CNH* → CN* + H* on the Si-terminated (10-11) surface of hexagonal MoSi2 by rev-vdW-DF2 (remark: this method missed its lab check) → activation energy from the adsorbed reactant 1.18 eV
the reaction Hacac* → acac* + H* on Ir(111), Hacac: acetylacetone (enol), acac: acetylacetonate by r²SCAN+rVV10//rev-vdW-DF2 (remark: the same calculation in rev-vdW-DF2 missed its lab check) → activation energy from the adsorbed reactant 0.58 eV, E_TS − E(gas-phase reactant) -1.40 eV
surface reaction CH3CH2C_ads → CH3CHC_ads + H_ads on single-crystal Mo(110) by optB88-vdW//rev-vdW-DF2 (remark: the same calculation in rev-vdW-DF2 missed its lab check) → activation energy from the adsorbed reactant 0.46 eV
reaction Mo(N(CH3)2)3(NH2)* → Mo(N(CH3)2)2(NH2)* + N(CH3)2* on Mo/N-terminated β-Mo2N(001) by RPBE//rev-vdW-DF2 (remark: the barrier may be too low, as DFT didn't follow the whole path) → activation energy from the adsorbed reactant 0.95 eV
the reaction CHCHCHCHCHCHCCH* → CHCHCHCHCCH* + C2H2* on Al-terminated θ-CuAl2(001) by optB88-vdW//rev-vdW-DF2 (remark: the same calculation in rev-vdW-DF2 missed its lab check; the surface itself rearranges) → activation energy from the adsorbed reactant 1.56 eV
surface reaction CH3CHC_ads → CH2CHC_ads + H_ads on single-crystal Ru(10-11) by rev-vdW-DF2 (remark: this method missed its lab check) → activation energy from the adsorbed reactant 0.26 eV
surface reaction SiCl3OC(CH3)(CHC(CH3)(O))(ads) → acac(ads) + SiCl3(ads) on CoSi2(111) with Si termination, acac: acetylacetonate by optB88-vdW//rev-vdW-DF2 (remark: the same calculation in rev-vdW-DF2 missed its lab check; a lower, chelated state may have been missed; DFT didn't follow the whole path) → activation energy from the adsorbed reactant 1.37 eV
decomposition SiCl2I* → SiCl2* + I* over Si-terminated PtSi(011), indexed with b < a < c by RPBE//rev-vdW-DF2 → activation energy from the adsorbed reactant 0.48 eV